Computed values

[DFT-LDA] ReB2-type RuB2 (P63/mmc), +2% uniaxial strain along [0001] (remark: doubtful): energy difference ΔE with respect to the unstrained lattice = 8.235 meV per atom
[r2SCAN meta-GGA] orthorhombic Al2ZrO5 (Cmcm), (001) in-plane biaxial strain of -0.5%: energy difference ΔE with respect to the unstrained lattice = 0.547 meV per atom, mean in-plane stress σ∥ (positive = tensile) = -1.587 GPa
[SevenNet-0 (machine-learned potential)] hcp Au (P63/mmc), -1% uniaxial strain along [11-20]: energy difference ΔE with respect to the unstrained lattice = 0.191 meV per atom, stress along the uniaxial loading direction (positive for tension) = -0.351 GPa
[PET-OMat-S (machine-learned potential)] Li2SnO3 (Cmmm), +2.4% uniaxial strain along [100]: energy difference ΔE with respect to the unstrained lattice = 3.743 meV per atom, stress along the uniaxial loading direction (positive for tension) = 4.503 GPa
[r2SCAN meta-GGA] wurtzite AlN, -3.6% biaxial strain in (10-10), no Poisson relaxation: energy difference ΔE with respect to the unstrained lattice = 46.10 meV per atom, mean in-plane stress σ∥ (positive = tensile) = -20.66 GPa
[r2SCAN meta-GGA] trigonal SnGe12Si3 (P3m1), (0001) in-plane biaxial strain of +1.5%: energy difference ΔE with respect to the unstrained lattice = 5.545 meV per atom, mean in-plane stress σ∥ (positive = tensile) = 2.532 GPa
[PET-MAD-S 1.6 (machine-learned potential)] CV2 (P-3m1), -1.2% uniaxial strain along [11-20]: energy difference ΔE with respect to the unstrained lattice = 2.238 meV per atom, stress along the uniaxial loading direction (positive for tension) = -5.371 GPa
[DFT (PBEsol)] Cs2SnHgBr6 (R-3), +1.2% biaxial strain in the (0001) plane: energy difference ΔE with respect to the unstrained lattice = 0.954 meV per atom, mean in-plane stress σ∥ (positive = tensile) = 0.359 GPa